1. niobium gallium carbide MAX phase (space group P63/mmc, No. 194), Al_Ga center, 1 of 8 replaced: r2SCAN density of states within about 0.4 eV of the Fermi level 0.379 states/eV per atom
2. Ti2Nb3CN4 (space group P-6m2), neutral N-on-C antisite, 40-atom cell: SG4 density of states within about 0.4 eV of the Fermi level 0.498 states/eV per atom
3. Nb6PtAl (space group Pm-3, No. 200): PBEsol density of states within about 0.4 eV of the Fermi level 1.150 states/eV per atom
4. Ta2Ru (space group Cmcm, No. 63): MVS density of states within about 0.4 eV of the Fermi level 0.717 states/eV per atom
5. Cr4AuGeC2 (space group P-6m2, No. 187), Co_Cr center (site 2 of 2), 1 of 16 replaced: r2SCAN (remark: doubtful: the cells may be in different spin or electronic states, so their differences needn't come from the stated change) density of states within about 0.4 eV of the Fermi level 0.705 states/eV per atom, net spin moment of the cell 23.98 μB
6. La2Ag4ZnAl3 (space group C222, No. 21): optB88-vdW density of states within about 0.4 eV of the Fermi level 0.675 states/eV per atom
7. Ti2Co3Ni4Al5 (space group P4mm, No. 99): AM05 density of states within about 0.4 eV of the Fermi level 0.711 states/eV per atom
8. Ca2Ni12P7 (space group P-6, No. 174), Sr_Ca center (15-fold site), 1 of 4 replaced: r2SCAN+SOC density of states within about 0.4 eV of the Fermi level 0.539 states/eV per atom
9. L12 NbRu3: PBEsol+SOC density of states within about 0.4 eV of the Fermi level 1.124 states/eV per atom
10. ruthenia (space group Pa-3, No. 205): r2SCAN+D3(BJ) density of states within about 0.4 eV of the Fermi level 0.503 states/eV per atom
11. HfCo6Ge4Si2 (space group P312, No. 149), Zn_Ge center (site 1 of 3), 1 of 12 replaced: r2SCAN (remark: doubtful: the cells may differ in a second way, such as a distortion that only some of them made, so their differences needn't come from the stated change) density of states within about 0.4 eV of the Fermi level 0.516 states/eV per atom
12. Y4AlS3 (space group Cmmm, No. 65), Ga_Al center, 1 of 4 replaced: r2SCAN density of states within about 0.4 eV of the Fermi level 0.338 states/eV per atom
13. Rh2Au3Zn4 (space group P-3m1, No. 164), Rh_Au^{0} center (next to 6 Rh and 8 Zn), 36-atom supercell: HSE06 density of states within about 0.4 eV of the Fermi level 0.206 states/eV per atom
14. MoVS3Se (space group Cm): LDA density of states within about 0.4 eV of the Fermi level 0.545 states/eV per atom
15. AuAl (space group Pnma, No. 62), Fe_Au center, doped with 12.5% iron: AM05 density of states within about 0.4 eV of the Fermi level 0.345 states/eV per atom, spin polarisation near the Fermi level -27.65 %, largest spin moment on one atom 1.573 μB
16. ScTiCu4GaAl (space group P4/mmm, No. 123), Pb_Al center, 1 of 4 replaced: AM05 density of states within about 0.4 eV of the Fermi level 0.334 states/eV per atom
17. Ge3C2 (space group I-4m2), neutral Ge vacancy (site 1 of 4), 50-atom cell: r2SCAN+SOC density of states within about 0.4 eV of the Fermi level 0.168 states/eV per atom
18. Ca4IrCu (space group C2/c, No. 15), v_Cu^{0} center, 24-atom supercell: PBEsol density of states within about 0.4 eV of the Fermi level 0.582 states/eV per atom
19. Sn2PtSe6 (space group C2/m, No. 12), Bi_Se center (next to 1 Pt and 2 Sn), 1 of 18 replaced: rVV10 (remark: doubtful: it relaxed to a cell whose proportions differ from the given one's by over 8%) density of states within about 0.4 eV of the Fermi level 0.308 states/eV per atom
20. cobalt disulphide (space group Pa-3, No. 205), v_Co^{0} center, 24-atom supercell: rSCAN density of states within about 0.4 eV of the Fermi level 0.304 states/eV per atom, spin polarisation near the Fermi level 98.51 %, net spin moment of the cell 5.001 μB, largest spin moment on one atom 0.843 μB
21. HfCoSi (space group P4/nmm, No. 129), Cu_Co center, 1 of 8 replaced: HSE06 density of states within about 0.4 eV of the Fermi level 0.394 states/eV per atom
22. SrCa2Zn2Si2 (space group R-3m, No. 166), Sr_Ca^{0} center, 28-atom supercell: HSE06 density of states within about 0.4 eV of the Fermi level 0.299 states/eV per atom
23. Y8ZnAs3Te4 (space group R-3m, No. 166): PBEsol density of states within about 0.4 eV of the Fermi level 0.432 states/eV per atom
24. Sc6BiO12 (space group R-3, No. 148), v_Sc^{0} center, 38-atom supercell: HISS (remark: doubtful: the cells may differ in a second way, such as a distortion that only some of them made, so their differences needn't come from the stated change) density of states within about 0.4 eV of the Fermi level 0.249 states/eV per atom
25. Mg2Rh2Al (space group P4/mbm, No. 127), v_Mg^{0} center, 40-atom supercell: r2SCAN density of states within about 0.4 eV of the Fermi level 0.207 states/eV per atom
26. Zr6CO (space group R32, No. 155), C_i^{0} center, 32-atom supercell: r2SCAN+D3(BJ) density of states within about 0.4 eV of the Fermi level 0.753 states/eV per atom
27. IrRh4Al5 (space group P4/mmm, No. 123), H_i^{0} center, 40-atom supercell: HSE06 density of states within about 0.4 eV of the Fermi level 0.238 states/eV per atom
28. SrPt2In2 (space group P21/m, No. 11): r2SCAN density of states within about 0.4 eV of the Fermi level 0.449 states/eV per atom
29. CoAg (space group P-3m1): HSE06 density of states within about 0.4 eV of the Fermi level 0.277 states/eV per atom, spin polarisation near the Fermi level -14.40 %, largest spin moment on one atom 2.267 μB
30. W4AlSe8 (space group F-43m), Br substituting for Se (4-fold site), 1 in 16: GFN1-xTB (tight binding) density of states within about 0.4 eV of the Fermi level 0.540 states/eV per atom
31. D03-ordered triiron aluminide: LDA density of states within about 0.4 eV of the Fermi level 1.198 states/eV per atom, spin polarisation near the Fermi level -2.40 %, largest spin moment on one atom 2.184 μB; vs expt.: ordered moment = 2.16 μB (DO3, for Fe, 298 K, Fe_II site (8 Fe neighbours), spin moment, neutron diffraction)
32. Zr2InN (space group P63/mmc), Bi substituting for In, 1 in 8: PBEsol density of states within about 0.4 eV of the Fermi level 0.419 states/eV per atom